Task: estimate the rev-vdW-DF2 result for TiReSe4 [P2/m, #10].
Answer: density 7.463 g/cc, average nearest-neighbor distance ⟨dNN⟩ 2.537 Å, a 5.836 Å, unit-cell edge length b 3.373 Å, cell parameter along the c axis 6.217 Å and conventional-cell β 90.31 °

Task: estimate the PBEsol result for CaSnCd2O4 [P1, #1].
Answer: density 5.495 g/cc, average nearest-neighbor distance ⟨dNN⟩ 2.129 Å, a 5.758 Å, unit-cell edge length b 6.672 Å and cell parameter along the c axis 7.606 Å

Q: What does PBEsol give for Pb2ErNbO6 [Fm-3m]?
A: The density is 8.947 g/cc, the average nearest-neighbor distance ⟨dNN⟩ is 2.186 Å, the a is 8.301 Å and the average nearest-neighbor distance at the 12-coordinate Pb site is 2.937 Å.

Task: estimate the r2SCAN result for Sr2Zn3GaSn4 [P-4m2, #115].
Answer: density 6.118 g/cc, average nearest-neighbor distance ⟨dNN⟩ 2.877 Å, a 4.732 Å, cell parameter along the c axis 11.10 Å and average distance from the Zn site to the atoms in its nearest-neighbour shell 2.763 Å

Q: What does r2SCAN give for YRh6Ge4 [P-6m2]?
A: The density is 9.777 g/cc, the average nearest-neighbor distance ⟨dNN⟩ is 2.520 Å, the a is 7.155 Å, the cell parameter along the c axis is 3.819 Å and the average nearest-neighbor distance at the 12-coordinate Y site is 3.108 Å.

Q: What does rev-vdW-DF2 give for Na2PdBr6 [R-3, #148]?
A: The density is 4.236 g/cc, the average nearest-neighbor distance ⟨dNN⟩ is 2.613 Å, the a is 7.086 Å, the cell parameter along the c axis is 17.09 Å and the average distance from the Br site to the atoms in its nearest-neighbour shell is 2.515 Å.

Task: estimate the r2SCAN result for Hf2VPb [P4/mmm, #123].
Answer: density 12.70 g/cc, average nearest-neighbor distance ⟨dNN⟩ 2.933 Å, a 3.522 Å, cell parameter along the c axis 6.480 Å and average nearest-neighbor distance at the 14-coordinate Pb site 3.216 Å

Task: estimate the PBEsol result for TiNb3Co7Al [R3m, #160].
Answer: density 8.534 g/cc, average nearest-neighbor distance ⟨dNN⟩ 2.438 Å, a 4.763 Å, cell parameter along the c axis 22.76 Å and average nearest-neighbor distance at the 6-coordinate Al site 2.373 Å

Q: What does r2SCAN give for Ca3Cd2AsP3 [Cm, #8]?
A: The density is 4.146 g/cc, the average nearest-neighbor distance ⟨dNN⟩ is 2.665 Å, the a is 15.41 Å, the unit-cell edge length b is 4.257 Å, the cell parameter along the c axis is 6.800 Å and the conventional-cell β is 112.9 °.

Task: estimate the r2SCAN result for Fe2Pt3Co7 [C2/m, #12].
Answer: density 12.42 g/cc, average nearest-neighbor distance ⟨dNN⟩ 2.562 Å, a 9.034 Å, unit-cell edge length b 5.171 Å, cell parameter along the c axis 6.351 Å and conventional-cell β 90.76 °

Task: estimate the r2SCAN result for Y2Sn [P4/nmm, #129].
Answer: density 5.624 g/cc, average nearest-neighbor distance ⟨dNN⟩ 3.183 Å, a 4.555 Å, cell parameter along the c axis 8.440 Å and average nearest-neighbor distance at the 9-coordinate Sn site 3.259 Å

Q: What does r2SCAN+D3(BJ) give for CClN [Imm2]?
A: The density is 1.581 g/cc, the average nearest-neighbor distance ⟨dNN⟩ is 1.310 Å, the cell parameter along the c axis is 5.628 Å and the average distance from the Cl site to the atoms in its nearest-neighbour shell is 1.613 Å.

Task: estimate the r2SCAN result for Ca3ZnO [Pm-3m, #221] (+2% (110) biaxial strain).
Answer: density 2.934 g/cc, average nearest-neighbor distance ⟨dNN⟩ 2.610 Å, d_min(O–first shell) 2.414 Å, maximum distance from O to its first-shell neighbors 2.450 Å and strain component in the direction normal to (110) -1.040 %

Task: estimate the r2SCAN+D3(BJ) result for Ta2Te9 [C2/c, #15].
Answer: density 7.017 g/cc, average nearest-neighbor distance ⟨dNN⟩ 2.773 Å, a 11.60 Å, unit-cell edge length b 13.82 Å, cell parameter along the c axis 8.953 Å and conventional-cell β 95.25 °

Q: What does r2SCAN+rVV10 give for ordered SnW0.5Mo0.5Te4 [P3m1, #156]?
A: The density is 7.476 g/cc, the average nearest-neighbor distance ⟨dNN⟩ is 2.882 Å, the a is 3.656 Å, the cell parameter along the c axis is 29.51 Å and the average nearest-neighbor distance at the 3-coordinate Te site is 2.882 Å.

Task: estimate the HSE06 result for Mg6O5Se [C2/m, #12].
Answer: density 3.782 g/cc, average nearest-neighbor distance ⟨dNN⟩ 2.059 Å, a 5.481 Å, unit-cell edge length b 9.545 Å, cell parameter along the c axis 5.427 Å and conventional-cell β 109.5 °